First-principles data

monoclinic HfO2 in P21/c, Ti on Hf's site next to interstitial Li, in its lowest form at each charge by DD-r2SCAN (remark: not checked against measurements) → lowest eigenvalue of the elastic dipole tensor in charge state +1, with the Fermi level at the VBM (positive for lattice expansion) -11.2 eV, intermediate principal component of the defect elastic dipole in charge state +1, Fermi energy at the valence-band maximum, positive for a defect that expands the host -0.9 eV, largest principal value of the elastic dipole tensor in charge state +1 with the Fermi level at the VBM (positive for lattice expansion) 1.0 eV
OZn, Re substituting for Zn (Re_Zn), minimum-energy configuration at every charge state by HSE (remark: not checked against measurements) → lowest eigenvalue of the elastic dipole tensor in charge state +3, with the Fermi level at the VBM (positive for lattice expansion) 11.9 eV, intermediate principal component of the defect elastic dipole in charge state +3, Fermi energy at the valence-band maximum, positive for a defect that expands the host 18.9 eV, largest principal value of the elastic dipole tensor in charge state +3 with the Fermi level at the VBM (positive for lattice expansion) 18.9 eV